Computed values

ωB97X-D3(BJ) run on the reactant complex of the gas-phase abstraction Ru(cymene)(tmm) + H → Ru(cyclo[C(C(CH3)2)CHCHC(CH3)CHCH])(tmm) + H2, doublet; cymene: p-cymene, tmm: trimethylenemethane finished: r_C–H (bond cleaved in the reaction) = 1.10 Å, Mayer bond order of the C–H bond broken in the reaction = 0.92, H–H distance (bond formed in the reaction) = 5.85 Å, H–H Mayer bond order (bond formed in the reaction) = 0.00
ωB97X-D3(BJ) run on the reactant complex of the gas-phase abstraction Ru(PhEt)(chd) + OH → Ru(cyclo[C(CH2CH2)CHCHCHCHCH])(chd) + H2O, doublet; PhEt: ethylbenzene, chd: 1,3-cyclohexadiene finished: r_C–H (bond cleaved in the reaction) = 1.10 Å, Mayer bond order of the C–H bond broken in the reaction = 0.97, r(O–H) for the bond made in the reaction = 3.10 Å, Mayer bond order for the oxygen–hydrogen bond established in the course of the reaction = 0.00